Compound; Case; Theory; Remark; Transition-state energy relative to that on the clean surface, both referenced to the gas phase [eV]
H loss from AlH(CH3)2* to give Al(CH3)2* and H* on the Al-terminated (110) facet of Al3Ti already carrying 15.0 F adatoms per nm²; supercell area of 1.4 nm²; optB88-vdW//rev-vdW-DF2; "the same calculation in rev-vdW-DF2 missed its lab check on clean surfaces' barriers; the layer has a lower arrangement that the search missed; the saddle has no imaginary mode on a rigid slab; the surface itself rearranges; may include a further rebuilding of the surface; it binds differently on the clean surface"; 0.10